First-principles data

amorphous In-Ga-Zn-O (In:Ga:Zn = 1:4:1), O atom (bonded to 3 Ga; 2.76 Å from the defect) at an O vacancy holding one H (charge -1; as H on metal; the missing O was bonded to 1 In, 1 Ga and 1 Zn; nearest metals Ga at 1.7 Å, In at 2.0 Å, Zn at 2.2 Å, Ga at 3.2 Å and Ga at 3.7 Å)
functional: HSE06 on r2SCAN geometries
remark: such values missed their lab check; a learned potential made the glass; metals trap two of the electrons, and in HSE06 such forms are almost never as stable as charge +1
quadrupole coupling C_Q of ¹⁷O: 6.27 MHz

amorphous indium-zinc oxide (2:1 In:Zn), O atom (bonded to 1 In and 2 Zn; 3.84 Å from the defect) at interstitial H (charge +1; as a hydroxyl; nearest metals In at 2.6 Å, In at 2.7 Å, In at 3.0 Å, In at 3.1 Å and In at 3.1 Å)
functional: DFT-r2SCAN
remark: such values missed their lab check; a learned potential made the glass; includes a lasting rearrangement of the glass
quadrupole coupling C_Q of ¹⁷O: 1.79 MHz
field-gradient asymmetry η: 0.67

amorphous Ga-Zn oxide (Ga:Zn = 1:1), O atom (bonded to 2 Ga and 2 Zn; 3.16 Å from the defect) at interstitial H (charge -1; as a hydroxyl; nearest metals Ga at 2.5 Å, Zn at 2.6 Å, Zn at 2.7 Å, Ga at 2.7 Å and Ga at 3.6 Å)
functional: HSE06 on r2SCAN geometries
remark: such values missed their lab check; a learned potential made the glass; metals trap two of the electrons; includes a lasting rearrangement of the glass; the sign means little, as η is near 1
quadrupole coupling C_Q of ¹⁷O: -1.89 MHz

InGaZnO4 (amorphous, low density, 5.53 g/cm³), O atom (of a hydroxyl; neighbours Ga at 1.90 Å (which has 5 O), Zn at 2.10 Å (4 O), Zn at 2.13 Å (4 O); H at 0.993 Å; 0.99 Å from the defect) at interstitial H (charge +1; as a hydroxyl; nearest metals Ga at 2.3 Å, Zn at 2.4 Å, Zn at 2.5 Å, Zn at 2.5 Å and Ga at 2.9 Å)
functional: LAK on r2SCAN geometries
remark: such values missed their lab check; a learned potential made the glass
quadrupole coupling C_Q of ¹⁷O: -5.51 MHz
field-gradient asymmetry η: 0.67